Simulation summary

HfSSe, neutral missing hafnium atom in a sheet, 36-atom cell
functional: DFT (PBEsol)
geometric thickness (center to center of the outermost atoms): 3.131 Å
mean radial displacement of the defect's first coordination shell (positive outward): 0.124 Å
max. displacement of host atoms: 0.278 Å

HfZr2N3 (Immm), (010) surface, 4.5 Å film
functional: DFT (PBEsol)
work function φ: 2.67 eV